First-principles data

compound; symmetry; system; functional; remark; result; expt.
ordered TiSi₀.₅Ge₀.₅; #65; (010) slab, 6.5 Å film; MACE-MPA-0 (machine-learned potential); -; surface energy σ 1.0 J/m^2; -
SSeW; #164; 2D form, 2 layers; LDA; doubtful; average electron effective mass 0.56 m0; -
FeB-type HfSi; -; (001) slab, 13.0 Å film; PBEsol; -; theoretical VBM–CBM gap 0.0 eV; -
MoSSe; -; selenium-site chlorine (Cl_Se) in a sheet, 25% Cl; r2SCAN; -; max. atomic spin moment m_s 0.383 μB; -
FeNi₃; #139; neutral nickel vacancy (V_Ni) (site 2 of 2), 32-atom cell, Ni-rich; LAK; doubtful: it includes the strain energy of another functional's geometry; formation energy E_f 1.4 eV; -
beta-HgS; F-43m; -; PBEsol; -; "unit cell dimension a 5.889 Å; mass per unit volume 7.566 g/cm^3; mean nearest-neighbor separation 2.550 Å; mean interatomic distance between sulfur and its 4 nearest neighbouring atoms 2.550 Å"; a = 5.85 Å (cF8), density = 7.73 g/cm³ (cubic, black, 293 K)
B2 FeRh; #221; (110) slab, 6.4 Å film; PBE; -; "near-Fermi-level density of states (DOS, window half-width ≈ 0.2 eV) 0.791 states/eV per atom; spin polarisation of the electronic states near the Fermi level -57.48 %; max. atomic spin moment m_s 3.279 μB"; -
ordered W₀.₅Mo₀.₅S₀.₅Se₁.₅; #156; -; PBEsol; -; "theoretical largest eigenvalue gap in the neighborhood of the Fermi level 0.673 eV; theoretical energy separation between the highest filled and lowest empty states 0.673 eV"; -
B2 CdSc; -; (110) slab, 9.9 Å film; PBEsol; -; electron work function 3.9 eV; -
ordered MgS₀.₅Se₀.₅; #166; (112̄0) slab, 5.6 Å film; PBEsol; -; "mean nearest-neighbor separation 2.580 Å; geometric slab thickness excluding atomic radii 3.954 Å; shortest interatomic distance 2.489 Å"; -
Ru; -; (101̄0) slab, 7.0 Å film; PBEsol; -; electron work function 4.9 eV; work function = 4.6 eV (single crystal, (10-10) face, recommended from several methods)
hcp Ni; #194; -; PBE; -; "near-Fermi-level density of states (DOS, window half-width ≈ 0.2 eV) 2.062 states/eV per atom; spin polarisation of the electronic states near the Fermi level -83.26 %; max. atomic spin moment m_s 0.697 μB"; Ni (fcc, Fm-3m): ordered moment = 0.6 μB (for Ni, 0 K, neutron diffraction)